Compound & Symmetry & Theory & Resistivity times mean free path along worst axis [×10⁻¹⁶ Ω m²] \\
\hline
InSn & P21/m & r2SCAN & 10.3 \\
La$_{3}$Rh$_{2}$AgIn$_{3}$ & P$\bar{6}$2m & r2SCAN & 33.6 \\